InCuTi3 in C2/m / r2SCAN / quadrupole coupling size (In) 220 MHz / highest NQR line (In) 35.4 MHz
C46H26Cl6 in P-1 / r2SCAN+rVV10 / distance to the next valence band 0.97 eV
Bi3AuBa in Pmn21 / r2SCAN+rVV10 / electrons per atom (filled shells, Bi 6p) 3.5 / band centre from the Fermi level (filled shells, Bi 6p) -2.65 eV
Ca3Y3Pd4 in Amm2 / r2SCAN / colour CIELAB (L*) 79 / colour CIELAB (a*) -1 / colour CIELAB (b*) 9 / colour CIELAB (C*) 9
CoCu3Fr2F12 in C2/m / r2SCAN+U / electrons per atom (filled shells, Cu 3d) 8.9 / band centre from the Fermi level (filled shells, Cu 3d) -3.42 eV / electrons per atom (filled shells, Co 3d) 6.7 / band centre from the Fermi level (filled shells, Co 3d) -6.02 eV / electrons per atom (filled shells, F 2p) 5.7 / band centre from the Fermi level (filled shells, F 2p) -4.38 eV
Cu3Ni in R-3m / r2SCAN / site moments (Ni) 0.42 μB
Ag2NaSbCl8 in P-1 / HSE06 / calculated least direct gap 1.53 eV / calculated band gap with spin-orbit coupling 1.49 eV / calculated least direct gap with spin-orbit coupling 1.53 eV
LiPaCl6 in C2/m / r2SCAN+rVV10 / bulk over shear modulus 1.64 / longitudinal sound speed 2.83 km/s / transverse sound speed 1.64 km/s / mean sound speed 1.82 km/s / Debye temperature 182 K / minimum lattice thermal conductivity 0.38 W/(m K)